Simulation summary

We ran r²SCAN on r²SCAN+rVV10 geometries on a surface Mo atom (bonded to 2 H and 10 Mo; level with the adsorbate-free surface's top heavy atom) beside reacted SiH3 (split into SiH (on Mo) and 2 × H (on Mo)) on adsorbate-free Mo(110) (coverage 0.89 per nm²) (remark: other products may be lower) and found that its ground-state QTAIM charge of Mo is 0.25 e and its final-state Bader charge of Mo, including the core-hole charge is -0.19 e.
We ran DFT (r2SCAN) on an extra Mo atom in borophosphosilicate glass with three B and two P to 14 Si (charge +3, mean over cells' lowest sites) (remark: the glass is a bond-switching model) and found that its Bader effective charge of Mo, positive for electron loss is 2.01 e and its total spin moment of the cell is 3 μB.
We ran r²SCAN on r²SCAN+rVV10 geometries on a Mo atom (in ClMoO2; bonded to 2 O and Cl, and to O of the surface) of reacted MoO2Cl2 (split into ClMoO2 (on O and Y) and Cl (on Y)) on fluorinated bixbyite Y₂O₃(111) surface (3.1 bridging F/nm²) (coverage 0.52 per nm²) (remark: other products may be lower; less sure, as electrons probably drifted into a level that the hole pulls down) and found that its final-state Bader charge of Mo, including the core-hole charge is 2.19 e and its change in adsorbate Bader electron population from the ground state to the core-hole state (overestimates electron transfer) is 0.64.
When a Mo atom (bonded to O and 4 Cl, and to N and Ta of the surface) of intact adsorbed MoOCl4 on bare, distorted (100) surface of cubic TaN (coverage 0.65 per nm²) is calculated with r²SCAN on r²SCAN+rVV10 geometries (remark: the thin slab distorts; the surface is metastable, as it has a lower form; partly dissociated, with a bond stretched by over 18%; at best metastable, as a reacted form is lower), the ground-state QTAIM charge of Mo is 1.44 e, the final-state Bader charge of Mo, including the core-hole charge is 1.06 e and the change in adsorbate Bader electron population from the ground state to the core-hole state (overestimates electron transfer) is 1.18.